First-principles data

At the DFT (r2SCAN) level, the point defect In_Zn in tetragonal W2Rh9Zn (#123) (1/4 substitution) shows a unit cell dimension a of 3.835 Å, a c of 11.50 Å, a mean dopant-site bond length (CN = 12) of 2.780 Å and a relative variation of the volume per atom of 0.856 %.

At the hybrid DFT (HSE06) level, rhombohedral Sn2Ge3Se2Te3 (#160) shows a unit cell dimension a of 4.190 Å, a c of 54.77 Å, a ρ_calc of 5.958 g/cm³, a mean nearest-neighbour distance of 2.832 Å and a minimum nearest-neighbour distance of 2.710 Å.

According to DFT (r2SCAN), the point defect Ta_Zr (12-fold site) in tetragonal Zr5Te4 (#87) (6.67% Ta doping) has a unit cell dimension a of 10.80 Å, a c of 3.885 Å, a mean dopant-site bond length (CN = 12) of 3.101 Å and a relative variation of the volume per atom of -1.004 %.

At the DFT (r2SCAN) level, monoclinic ZrSn3S6Te2 (#8) shows a unit cell dimension a of 13.06 Å, a lattice constant b of 7.963 Å and a c of 7.327 Å.

According to DFT (r2SCAN), rhombohedral SrHfP2 (#160) has a unit cell dimension a of 3.881 Å and a c of 21.16 Å.

At the DFT (r2SCAN) level, the point defect Si_Al in monoclinic Rb6AlSb3 (#11) (1/4 substitution) shows a unit cell dimension a of 10.73 Å, a lattice constant b of 6.245 Å, a c of 12.43 Å, a mean dopant-site bond length (CN = 3) of 2.571 Å and a relative variation of the volume per atom of -0.149 %.

According to DFT (r2SCAN), Sb substituting for Sn (site 2 of 3) in Pb3Sn3SSe5 (P3m1) (1 in 12) has a unit cell dimension a of 4.312 Å, a c of 21.03 Å, a mean dopant-site bond length (CN = 6) of 2.909 Å and a relative variation of the volume per atom of 0.213 %.

At the DFT (r2SCAN) level, the point defect Ti_Bi in rhombohedral LaBiAl2O6 (#146) (1/4 substitution) shows a unit cell dimension a of 5.341 Å, a c of 13.15 Å and a relative variation of the volume per atom of -1.164 %.

According to DFT (PBEsol), Al substituting for In in Ba2InSbSe5 (P21) (25% Al) has a unit cell dimension a of 4.255 Å, a lattice constant b of 12.98 Å, a c of 9.675 Å, a mean dopant-site bond length (CN = 4) of 2.435 Å and a relative variation of the volume per atom of -0.627 %.

According to DFT (r2SCAN), Cl substituting for S in Al2SSe2 (I41md) (1 in 6) has a unit cell dimension a of 7.057 Å, a c of 11.12 Å, a mean dopant-site bond length (CN = 2) of 2.317 Å and a relative variation of the volume per atom of 1.048 %.

At the DFT (r2SCAN) level, tetragonal NiAsO4 (#109) shows a unit cell dimension a of 6.247 Å, a c of 5.689 Å, a ρ_calc of 5.912 g/cm³, a mean nearest-neighbour distance of 1.814 Å and a minimum nearest-neighbour distance of 1.786 Å.

According to DFT (PBEsol), Co substituting for Cu (site 3 of 4) in AgCu4 (P4/nmm) (6.25% Co) has a unit cell dimension a of 2.698 Å, a c of 17.02 Å, a mean dopant-site bond length (CN = 12) of 2.614 Å and a relative variation of the volume per atom of -0.370 %.

At the DFT (PBEsol) level, tetragonal ordered In0.2Al0.8Sb (#82) shows a unit cell dimension a of 9.839 Å, a c of 6.226 Å, a ρ_calc of 4.582 g/cm³, a mean nearest-neighbour distance of 2.680 Å and a minimum nearest-neighbour distance of 2.664 Å.

According to DFT (r2SCAN), tetragonal Ba3LaTi4O12 (#123) has a unit cell dimension a of 5.634 Å and a c of 7.935 Å.

According to DFT (r2SCAN), Cd substituting for Sb (site 2 of 3) in Ba2Rh3PdSb4 (C222) (1 in 12) has a unit cell dimension a of 6.674 Å, a lattice constant b of 6.709 Å, a c of 10.49 Å, a mean dopant-site bond length (CN = 4) of 2.756 Å and a relative variation of the volume per atom of -0.139 %.

According to DFT (PBEsol), the point defect Mn_Sc (next to 3 In, 3 Sb and 2 Sc) in hexagonal Sc10In3Sb3 (#189) (1/20 substitution) has a unit cell dimension a of 8.324 Å, a c of 5.919 Å, a mean dopant-site bond length (CN = 8) of 2.888 Å and a relative variation of the volume per atom of -1.645 %.